Y2Ge3N4O3 in P-421m, no. 113, (100) facet, 11.7 Å slab | r²SCAN | electron affinity 2.97 eV